{"compound": "CoGe4Hf2Nb2Ni", "space_group": "Cm, no. 8", "method": "r2SCAN", "mean distance from Ni to its 4 nearest neighbours [Å]": 2.335, "mean distance from Co to its 4 nearest neighbours [Å]": 2.323}
{"compound": "BaNi2P3", "space_group": "P21/c, no. 14", "method": "PBEsol", "mean distance from Ni to its 4 nearest neighbours [Å]": 2.198}